Computed values

Q: What does DFT-r2SCAN give for ordered PbS$_{0.2}$Se$_{0.6}$Te$_{0.2}$ in R3m?
A: The volume is 29.9 Å3/atom.

Task: estimate the DFT-PBEsol result for YbNi2As2 in I4/mmm (+1% biaxial strain in the (100) plane).
Answer: E$_{strain}$ 2.089 meV per atom and half-trace of the in-plane stress tensor (compression negative) 2.124 GPa

Q: What does r²SCAN-L give for Ti$_2$NbVO$_8$ in P2/m (biaxial ε$_∥$ = +1.5%, (001) plane)?
A: The calculated E$_{gap}$ is 0.35 eV.

Q: What does TASK give for LuClAt$_2$ in R3m?
A: The orientationally averaged effective hole mass (harmonic average) is 0.660 m_0.

Q: What does DFT-PBEsol give for MoRuIrO6 in P3m1?
A: The calculated E$_{gap}$ is 0.00 eV.

Task: estimate the PBEsol+DMFT result for Ni$_5$Au$_2$Sb in I4/mmm (at the lattice parameters of Ni$_5$Mn$_2$Sb).
Answer: largest screened d-shell local moment in the paramagnetic phase 0.128 μ_B, maximum short-time (τ = 0) d-shell moment 0.967 μ_B and quasiparticle mass enhancement 1/Z 1.493

Task: estimate the DFT-PBEsol result for Rb$_2$CuCl$_3$ in I4/mmm.
Answer: bulk modulus 14 GPa

Q: What does DFT-PBEsol give for Rb$_2$Ge$_3$Te$_5$ in C2/m (remark: without LO-TO splitting)?
A: The highest Γ-point phonon frequency is 199 1/cm.